r²SCAN run on tetragonal BaLaFe2O5 (space group P4/mmm) finished: total magnetic moment per atom = 0.00 μB/atom
r²SCAN run on tetragonal MnNiZn (space group P4mm) finished: total magnetic moment per atom = 1.47 μB/atom
GGA-PBE run on tetragonal CaMn2Si2 (space group I4/mmm) finished: total magnetic moment per atom = 0.00 μB/atom
r2SCAN+U+rVV10 run on tetragonal Cs2MnCl5 (space group P4/mmm) finished: total magnetic moment per atom = 0.00 μB/atom
r²SCAN run on tetragonal Mn5Co2Al3 (space group P4/mmm) finished: total magnetic moment per atom = 0.00 μB/atom
r2SCAN+U run on hexagonal FeF3 (space group P6_322) finished: total magnetic moment per atom = 0.00 μB/atom
r²SCAN run on cubic LiCl (space group F-43m) finished: total magnetic moment per atom = 0.00 μB/atom
r²SCAN run on tetragonal HfCoNi (space group I4mm) (remark: the magnetic order is undecided) finished: total magnetic moment per atom = 0.38 μB/atom
r2SCAN+U run on orthorhombic CrVO3 (space group Cmcm) finished: total magnetic moment per atom = 0.00 μB/atom
r²SCAN run on CaZn(CO3)2 (space group I-42d) finished: total magnetic moment per atom = 0.00 μB/atom
r²SCAN run on tetragonal YSF finished: total magnetic moment per atom = 0.00 μB/atom
r2SCAN+U run on tetragonal NaLiFe2O4 (space group I-4) finished: total magnetic moment per atom = 0.00 μB/atom
r2SCAN+U run on rhombohedral FeCrO3 (space group R32) finished: total magnetic moment per atom = 0.00 μB/atom
r²SCAN run on tetragonal SrHfO3 (space group I4/mcm) finished: total magnetic moment per atom = 0.00 μB/atom
r²SCAN run on infinite-layer SrCuO2 finished: total magnetic moment per atom = 0.00 μB/atom
GGA-PBE run on tetragonal LaMn2Si2 (space group I4/mmm) finished: total magnetic moment per atom = 0.00 μB/atom; vs expt.: saturation moment per atom = 0.616 μB (ThCr2Si2 type, powder, 4.2 K, at 20 kOe, Faraday method)